r2SCAN with HSE06 band edges predicts that the point defect Pᵢ in GeSi₃ (space group P4̄m2) (an ordered alloy) (remark: a lower state may be missing; a charge may not be stable; this method missed its lab check) has a (+/0) thermodynamic transition level above the valence band edge of 0.40 eV, a (+/0) thermodynamic transition level below the conduction band edge of 0.52 eV, a (0/-) thermodynamic transition level above the valence band edge of 0.59 eV and a (0/-) thermodynamic transition level below the conduction band edge of 0.34 eV. HSE06//r2SCAN+rVV10 gives the reaction 1/2 F2(g) → F(surface) on F adsorbed on clean InP(110), coverage 20.4 nm⁻² (1.47 nm² cell) (remark: r2SCAN+rVV10 missed its lab check on metals; a rebuilt layer, which a real surface needn't reach) an average reaction energy from zero to this coverage of -3.32 eV and a mean energy of reaction for raising the coverage from 16.3 per nm² to this value of -3.29 eV. r2SCAN-D4//ωB97X-D3(BJ) predicts that the gas-phase oxidative addition Ru(chd)(CO)2 + H2 → RuH2(chd)(CO)2 (chd: 1,3-cyclohexadiene) (remark: the same calculation in ωB97M-V missed its lab check on activation energies; a lower saddle may exist) has a ΔHTS (298 K, singlet, step 2 of 2, vs. separated reactants) of -46.9 kJ mol⁻¹. LC-ωPBE-D3(BJ)/SMD//B3LYP-D4 predicts that the breaking of the Si–N bond by aqueous HF plus H₃O⁺ in a Si(OSiH₃)(NH₂)₂-NHSiH₃ cluster representing silicon oxynitride (3 further explicit waters, etchant at 1 mol/L, its parts already together, associative path) (remark: this method missed its lab check) has a ΔG_IM4 relative to the sum of the isolated reactants (adduct, T = 25 °C) of -80.3 kJ mol⁻¹, a relative Gibbs free energy of TS5 (2 H transfers, 25 °C, separated reactants = 0) of -79.4 kJ mol⁻¹, a Gibbs free energy of the fifth intermediate (adduct) relative to the separated reactants at 25 °C of -135.3 kJ mol⁻¹, a ΔG‡ of the Si-N bond-breaking transition state TS6 with respect to the separated reactants at 25 °C of -105.1 kJ mol⁻¹ and a Gibbs free energy of the product complex relative to the separated reactants at 25 °C of -129.9 kJ mol⁻¹. r2SCAN+rVV10 predicts that the reaction Hf-O + NH3 → Hf-NH2 + H-O of one molecule with one Hf-O bond in glassy HfO₂ (at one 1.92 Å bond picked for a low transition state and for a low product, with the attacked Hf bonded to 7 O, and the leaving O to 2 Hf at an angle of 113° to the bond) (remark: this method missed its lab check on reaction energies; a learned potential made the glass; other bonds change too; the search is unsure in glasses with a metal; the attacked bond doesn't fully break) has an E(product) − E(empty glass) − E(free molecule) of -0.46 eV. DD-PBE0 on HSE06 geometries gives the point defect Ca_In in bixbyite indium(III) oxide (space group Ia3̄) (charge +1, spin 1, on the In site with 6 O at a mean 2.18 Å, about Ci symmetry, nucleus: In with 6 O at 2.12 to 2.32 Å, 4.81 Å from the atom with the most spin, mean of 2 alike) (remark: a lower, rearranged state exists) a CQ(¹¹⁵In) of -91.8 MHz and a local spin population from Voronoi analysis of 0.000 electrons. DFT-r2SCAN gives the point defect La_Si in zinc-blende GeSi (space group F4̄3m) a d_min(La–Ge), q = +1 of 2.78 Å, an off-center displacement of La (charge state +1) of 1.14 Å, a d_min(La–Ge), q = 0 of 2.80 Å, an off-center displacement of La (charge state 0) of 1.14 Å, a d_min(La–Ge), q = -1 of 2.79 Å and an off-center displacement of La (charge state -1) of 1.15 Å. DFT-r2SCAN predicts that the point defect N_O in hafnium silicate (space group I4₁/amd) (charge -1, Cs symmetry, local vibrational mode: the highest of 2, mainly a stretch of Si-N) (remark: its lab check passed, but had no case like this; may lie within the host's longitudinal optical band) has a harmonic frequency of 1138 cm^-1 and a harmonic vibrational frequency with silicon-30 substituted for silicon-28 at a site 1.65 Å from the defect's nitrogen atom of 1133 cm^-1.